Computed values

| formula | symmetry | system | method | average nearest-neighbor distance ⟨dNN⟩ [angstrom] | film thickness (nucleus to nucleus) [angstrom] | smallest interatomic separation [angstrom] |
|---|---|---|---|---|---|---|
| Au8Ga2Sb | C2/m | (110) surface, 7.5 Å film | DFT-PBEsol | 2.592 | 6.250 | 2.513 |